Computed values

We ran transition-state theory on rev-vdW-DF2//r2SCAN+rVV10 on the reaction O-MoCl4* + MeOH → O-MoCl3(OMe)* + HCl (co-reactant's ligand exchange; following O-H* + MoCl5 → O-MoCl4* + HCl; the grafted Mo is bonded to one O of the surface) on α-cristobalite SiO2(101) with 4.9 Q3 silanols (single Si-OH) per nm² (surface cell area 1.63 nm²) (remark: r2SCAN+rVV10 missed its lab check on barriers; the products lie above the transition state; the saddle may be that of another motion) and found that its log10 of the rate of crossing the barrier in s⁻¹ (from the gas at 1 Torr, per free site, 200 °C) is 4.3, its log10 of the rate of crossing the barrier in s⁻¹ (from the gas at 1 Torr, per free site, 300 °C) is 3.6, its log10 of the rate of crossing the barrier in s⁻¹ (from the gas at 1 Torr, per free site, 400 °C) is 3.1, its log10 of the rate constant of crossing the barrier in s⁻¹ (from the adsorbed state, 100 °C) is 4.8, its log10 of the rate constant of crossing the barrier in s⁻¹ (from the adsorbed state, 200 °C) is 6.4 and its log10 of the rate constant of crossing the barrier in s⁻¹ (from the adsorbed state, 300 °C) is 7.4.
We ran transition-state theory on r2SCAN+rVV10 on the etch step (*Si)(*SiH)2SiF + HCl(g) → (*Si)(*SiH)SiClF + *SiH2 (HCl breaking the Si-Si chain bond) on H-covered Si(110) with one adatom bound to each topmost Si (1.25 nm² supercell) (remark: this method missed its lab check on barriers) and found that its log10 of the rate of crossing the barrier in s⁻¹ (from the gas at 1 Torr, per free site, 25 °C) is -21.5, its log10 of the rate of crossing the barrier in s⁻¹ (from the gas at 1 Torr, per free site, 250 °C) is -11.0, its log10 of the rate of crossing the barrier in s⁻¹ (from the gas at 1 Torr, per free site, 600 °C) is -5.3, its log10 of the rate constant of crossing the barrier in s⁻¹ (from the adsorbed state, 25 °C) is -15.6 and its log10 of the rate constant of crossing the barrier in s⁻¹ (from the adsorbed state, 250 °C) is -3.8.
When the reaction GeH4(g) → GeH3* + H* (dissociative adsorption) at the two atoms of one dimer (bare Si and bare Si) on clean Si0.5Ge0.5(001)-2×1 (2.46 nm² cell) is calculated with transition-state theory on HSE06-D3(BJ)//r2SCAN+rVV10 (remark: r2SCAN+rVV10 missed its lab check on barriers; one random arrangement of the alloy), the log10 of the rate of crossing the barrier in s⁻¹ (from the gas at 1 Torr, per free site, 400 °C) is 3.3, the log10 of the rate of crossing the barrier in s⁻¹ (from the gas at 1 Torr, per free site, 600 °C) is 3.3, the log10 of the rate of crossing the barrier in s⁻¹ (from the gas at 1 Torr, per free site, 800 °C) is 3.3, the log10 of the rate of crossing the barrier in s⁻¹ (from the gas at 1 Torr, per free site, 1000 °C) is 3.3, the log10 of the rate constant of crossing the barrier in s⁻¹ (from the adsorbed state, 400 °C) is 9.7 and the log10 of the rate constant of crossing the barrier in s⁻¹ (from the adsorbed state, 600 °C) is 10.3.
We ran transition-state theory on r2SCAN+rVV10 on the etch step (*N)SiF3 + CHF3(g) → *N(CHF2) + SiF4(g) (CHF3 breaking the last Si-N back bond; once the site has reacted with 2 HF) on β-phase Si3N4(0001) with surface densities of 6.0 nm⁻² for fluorine and 6.0 nm⁻² for NH (surface unit cell of 1.50 nm²) (remark: this method missed its lab check on barriers; a lower path may exist) and found that its log10 of the rate of crossing the barrier in s⁻¹ (from the gas at 1 Torr, per free site, 25 °C) is -47.6, its log10 of the rate of crossing the barrier in s⁻¹ (from the gas at 1 Torr, per free site, 250 °C) is -26.9, its log10 of the rate of crossing the barrier in s⁻¹ (from the gas at 1 Torr, per free site, 600 °C) is -15.6, its log10 of the rate constant of crossing the barrier in s⁻¹ (from the adsorbed state, 25 °C) is -42.9, its log10 of the rate constant of crossing the barrier in s⁻¹ (from the adsorbed state, 250 °C) is -19.8 and its log10 of the rate constant of crossing the barrier in s⁻¹ (from the adsorbed state, 600 °C) is -7.5.